First-principles data

Compound; Case; Theory; Remark; Result
aqueous Ge–H oxidation of germanium, modeled as a Ge(GeH₃)F₂-H cluster, with H₂O₂ as the oxidant; 3 extra explicit H2O, [etchant] = 1 M, multistep oxidation pathway; ωB97M-V/SMD//B3LYP-D4; "this method missed its lab check; probably too high, as this functional overestimates saddles with a long O-O bond"; G_rel of TS2 (H–O formation, Ge–H and O–O scission, 25 °C, zero at isolated reactants) 134.0 kJ mol⁻¹
Ge-Te bond oxidation in an aqueous medium with H₂O₂ as the oxidizing agent (GeTe represented by a GeH₂(OH)-TeGeH₃ cluster); 3 extra explicit H2O, [etchant] = 1 M, multistep oxidation pathway; r2SCAN-D4/SMD//B3LYP-D4; "this method missed its lab check; in ωB97M-V/SMD it lies below a neighboring minimum, so is no barrier from that side"; Gibbs energy ΔG at 25 °C of transition state 2 (2 hydrogen transfers) referenced to infinitely separated reactants -135.7 kJ mol⁻¹
aqueous cleavage of the Si-O bond of Si(OH)3-OSO2OH (a cluster model of SiO2 in sulfuric acid) by H3PO4; microsolvated by 3 extra waters, 1 mol/L etchant, associative route; LC-ωPBE-D3(BJ)/SMD//B3LYP-D4; "this method missed its lab check; in ωB97M-V/SMD it lies below a neighboring minimum, so is no barrier from that side"; free-energy change from the separated reactants to the second transition state (Si–O bond scission accompanied by hydrogen transfer) at 25 °C -3.2 kJ mol⁻¹
aqueous-phase scission of the silicon–oxygen bond in Si(OH)₂F-OSiH₃ (a molecular model for SiO₂) by HF; microsolvated by 3 extra waters, 1 mol/L etchant, associative route; PBE0-D3(BJ)/SMD//B3LYP-D4; "this method missed its lab check; in ωB97M-V/SMD it lies below a neighboring minimum, so is no barrier from that side"; TS2 free energy referenced to the free reactants (H-transfer step, T = 25 °C) 32.6 kJ mol⁻¹
hydrolytic Si–N scission by the acid H₃O⁺(aq) in a Si(NHSiH₃)(OH)₂-NHSiH₃ cluster representing silicon nitride; microsolvated by 3 extra waters, 1 mol/L etchant, associative route; r2SCAN-D4/SMD//B3LYP-D4; "this method missed its lab check; in ωB97M-V/SMD it lies below a neighboring minimum, so is no barrier from that side"; "TS2 free energy referenced to the free reactants (H-transfer step, T = 25 °C) 27.1 kJ mol⁻¹; Gibbs energy ΔG of transition state 3 (hydrogen transfer step) with respect to infinitely separated reactants at 25 °C 33.5 kJ mol⁻¹"
Si(OH)F-Si + F⁻ reaction in water (Si–Si cleavage, (100)-like edge of the H-capped Si10 cage); microsolvated by 3 extra waters, 1 mol/L etchant, associative route; ωB97M-V/SMD//B3LYP-D4; "this method missed its lab check; no saddle was found, so a constrained structure stands in for it"; Gibbs free energy of TS2 (Si–Si bond cleavage) relative to the separated reactants at 25 °C 14.7 kJ mol⁻¹
the aqueous cleavage of the Si-O bond of SiF3-OB(OH)3⁻ (a cluster model of borosilicate glass) by HF with H3O⁺; 3 further explicit waters, etchant at 1 mol/L, its parts already together, associative path; PBE0-D3(BJ)/SMD//B3LYP-D4; "this method missed its lab check; in ωB97M-V/SMD it lies below a neighboring minimum, so is no barrier from that side"; TS2 free energy referenced to the free reactants (H-transfer step, T = 25 °C) -26.8 kJ mol⁻¹
reaction of the F⁻ anion with Si(NH₂)₃–N(CH₃)₂ (model compound for SiCN) that cleaves the Si–N linkage in water; microsolvated by 3 extra waters, 1 mol/L etchant, associative route; PBE0-D3(BJ)/SMD//B3LYP-D4; "this method missed its lab check; in ωB97M-V/SMD it lies below a neighboring minimum, so is no barrier from that side"; TS2 free energy referenced to the free reactants (H-transfer step, T = 25 °C) 49.0 kJ mol⁻¹
rupture of the silicon–carbon bond of the low-k organosilicate model compound SiF₃-CH₃ by the HF₂⁻ anion in an aqueous medium; microsolvated by 2 extra waters, 1 mol/L etchant, associative route; PBE0-D3(BJ)/SMD//B3LYP-D4; "this method missed its lab check; in ωB97M-V/SMD it lies below a neighboring minimum, so is no barrier from that side"; free energy of the second transition state (Si–F bond formation and hydrogen transfer) with respect to the isolated reactants at 25 °C 49.7 kJ mol⁻¹
aqueous-phase scission of the silicon–germanium bond in Si(GeH₃)(OH)₂-GeH₃ (a molecular model for SiGe) by HF; microsolvated by 3 extra waters, 1 mol/L etchant, associative route; LC-ωPBE-D3(BJ)/SMD//B3LYP-D4; "this method missed its lab check; the vibrations don't confirm a saddle"; Gibbs energy of the Si–Ge cleavage transition state (TS2) at 25 °C measured from the reactants at infinite separation 71.9 kJ mol⁻¹
Si–O bond cleavage in SiF₃-OSi(NH₂)₃ (silicon oxynitride cluster model) via acid hydrolysis with H₃O⁺ in water; microsolvated by 3 extra waters, 1 mol/L etchant, associative route; ωB97M-V/C-PCM//B3LYP-D4; "this method missed its lab check; in ωB97M-V/SMD it lies below a neighboring minimum, so is no barrier from that side"; TS2 free energy referenced to the free reactants (H-transfer step, T = 25 °C) -9.3 kJ mol⁻¹
aqueous reaction of water with the SiGeSn model cluster SiF₃-SnH₃ that breaks the Si–Sn bond; microsolvated by 3 additional waters, in pure water, associative channel; ωB97M-V/C-PCM//B3LYP-D4; "this method missed its lab check; in ωB97M-V/SMD it lies below a neighboring minimum, so is no barrier from that side"; TS2 free energy referenced to the free reactants (H-transfer step, T = 25 °C) 18.6 kJ mol⁻¹